compound	space group	theory	result
TiNiRhGe	I-4m2	DFT-r2SCAN	ε″ (interband, 3 eV) 20; ε″ (interband, 5 eV) 10
CuCrV4O12	C2	r2SCAN+U	Cu atomic magnetic moment μ(Cu) -0.05 μB; Cr atomic magnetic moment μ(Cr) 2.37 μB
Cr₃Ni₃Li₄Te₂O₁₆	Cm	r2SCAN+U	nickel 3d density of states at the Fermi energy per eV per nickel atom 0.19; chromium 3d density of states at the Fermi energy per eV per chromium atom 0.40; tellurium 5s density of states at the Fermi energy per eV per tellurium atom 0.003; tellurium 5p density of states at the Fermi energy per eV per tellurium atom 0.003; oxygen 2p density of states at the Fermi energy per eV per oxygen atom 0.13
Al₅ZnRh₄	P4/mmm	DFT-r2SCAN	first-neighbor distance r(Rh–Al) 2.54 angstrom; first-neighbor distance r(Zn–Al) 2.66 angstrom
Ba₂S₃	I4₁md	r2SCAN+rVV10	CBM effective mass 0.79 mₑ
IrPd₃Te₈	C2/m	r2SCAN+rVV10	palladium 4d density of states at the Fermi energy per eV per palladium atom 0.22; iridium 5d density of states at the Fermi energy per eV per iridium atom 0.21; tellurium 5s density of states at the Fermi energy per eV per tellurium atom 0.022; tellurium 5p density of states at the Fermi energy per eV per tellurium atom 0.31
CoFeSi₂	Cm	DFT-r2SCAN	average QTAIM atomic volume of Fe 10.9 Å3; average QTAIM atomic volume of Co 11.1 Å3; average QTAIM atomic volume of Si 10.2 Å3
chalcopyrite AlGaAs₂	I4̄2d	DFT-r2SCAN	(V_xx − V_yy)/V_zz at the As site 0.94; magnitude of C_Q(As) 36.0 MHz; highest zero-field quadrupole resonance frequency of the As nuclei 20.5 MHz
Cs2OsO4	Cmcm	r2SCAN+rVV10	net spin moment 0.0 μB/atom
CuTcF7	C2/c	r2SCAN+U	ΔE_hull 3 meV per atom; theoretical density 3.55 g/cm3
MgCaO₂	Pmmn	DFT-r2SCAN	hole effective mass along the b axis 1.0 mₑ; c-axis hole effective mass 1.9 mₑ; hole mass along the a-axis 2.9 mₑ
Ga₂Ir₃La₅	I2₁3	DFT-r2SCAN	calculated SOC-corrected band gap 0.00 eV
Au₂CaF₈	Pnnm	r2SCAN shifted to the HSE06 gap	refractive index along the a axis at 589 nm 1.47; refractive index along the b axis at 589 nm 1.73; index of refraction for c-polarized light (589 nm) 1.70
Mo₂TaTi	P4/mmm	DFT-r2SCAN	G 31.9 GPa; elastic modulus 91.0 GPa; Poisson's ratio σ 0.43; theoretical density 10.8 g/cm3; hydrostatic bulk modulus 209 GPa; Ranganathan–Ostoja-Starzewski anisotropy index 1.4
In₂TbNaCl₆	P2₁/c	r2SCAN+rVV10	mean atomic volume 28 Å³/atom
Ni₄Y₂GeAs₃	P4̄m2	DFT-r2SCAN	mean Bader charge on yttrium atoms 1.75 e; mean Bader charge on nickel atoms -0.28 e; mean Bader charge on germanium atoms -0.17 e; mean Bader charge on arsenic atoms -0.74 e